First-principles data

| Crystal | Symmetry | Theory | Result |
|---|---|---|---|
| Fe9NiPtPd | Pm | PBEsol | mean atomic volume 12.0 Å³/atom |
| LiNa2SbI6 | P4/m | PBE | shear modulus (VRH average) 4.30 GPa; modulus of elasticity (Hill average) 11.61 GPa; elastic constant C11 13.63 GPa; elastic constant C12 9.80 GPa; elastic constant C13 9.69 GPa |
| SnSSe | P2/m | PBE+D3(BJ) | computed minimum vertical band gap 0.913 eV |
| Ca2RuH6 | Fm-3m | HSE06 | computed minimum vertical band gap 3.987 eV |